MgScInS₄ [No. 74], Sb(S) (next to 1 In, 2 Mg and 1 Sc), 1 in 16; LDA (remark: doubtful); total spin magnetic moment of the cell 0.088 Bohr magnetons; largest local magnetic moment (spin contribution) 0.024 Bohr magnetons
AuAg3 [C2/m], (010) surface, 4.3 Å film; r²SCAN+D3(BJ) (remark: doubtful); work function φ 4.51 eV
PuOI [No. 129]; GGA-PBEsol (remark: doubtful); mean density of states in a window of roughly ±0.4 eV centred on EF 1.741 states/eV per atom; degree of spin polarisation around EF 100 %
zinc aluminate spinel, Ru(Zn), 1 in 4; r²SCAN; total spin magnetic moment of the cell 4 Bohr magnetons; largest local magnetic moment (spin contribution) 2.678 Bohr magnetons
Hf₅MoN₆ [No. 189], (101̄0) surface, 4.6 Å film; HSE; mean density of states in a window of roughly ±0.2 eV centred on EF 0.510 states/eV per atom
Ca₂PtAu [No. 123]; HSE03 (remark: doubtful); mean density of states in a window of roughly ±0.2 eV centred on EF 0.335 states/eV per atom
Zr₂WCr₂Mo [No. 12]; r²SCAN; density 9.395 g cm⁻³; avg. NN distance rNN 2.733 Å; a-axis length 9.015 Å; lattice parameter b 5.163 Å; lattice parameter c 5.302 Å; lattice parameter β (conventional cell) 125.8 degrees
MoReSe₄ [No. 8]; rev-vdW-DF2; V/N 20.3 Å³/atom
SrAu₃Si₂ [No. 2], Al(Si) (6-fold site), 1 in 8; HSE; energy of substitution -0.73 eV
RbAg₃CdC₆N₆ [No. 149], neutral Liᵢ, 34-atom cell; GGA-PBEsol; calculated widest gap in the density of states around EF 2.278 eV; calculated energy gap between occupied and unoccupied states 0.000 eV
Cu₄Ga₃FeS₈ [No. 5]; r²SCAN; average nearest-neighbor distance around Ga (CN = 4) 2.292 Å; average nearest-neighbor distance around Fe (CN = 4) 2.287 Å
strontium hexafluorogermanate (SrGeF₆) [No. 225]; HSE; calculated lowest direct bandgap 8.678 eV